First-principles data

PBE run on ordered SnSe0.5Te0.5 [R-3m] finished: lattice constant a = 4.410 Å, lattice constant c = 21.55 Å, density = 6.093 g/cm³, mean distance to the nearest neighbour = 3.083 Å, shortest distance between two atoms = 3.049 Å
PBEsol run on VW2Si6 [Immm] finished: lattice constant a = 3.184 Å, lattice constant b = 7.809 Å, lattice constant c = 9.521 Å, density = 8.236 g/cm³, mean distance to the nearest neighbour = 2.569 Å, shortest distance between two atoms = 2.548 Å
PBEsol run on Cs2InTlH6 [Fm-3m], Cd substituting for Tl (Cd_Tl), 1/4 substitution (remark: doubtful: the k-mesh, or the interpolation on it, may be too coarse) finished: lattice constant a = 8.873 Å, mean distance from the doped site to its 6 nearest neighbours = 2.138 Å, change in volume per atom = 0.698 %
PBEsol run on LiBaP [P-62m], Se substituting for P (Se_P) (next to 6 Ba and 3 Li), x_Se = 11.1% finished: lattice constant a = 7.543 Å, lattice constant c = 4.532 Å, mean distance from the doped site to its 9 nearest neighbours = 3.199 Å, change in volume per atom = -0.031 %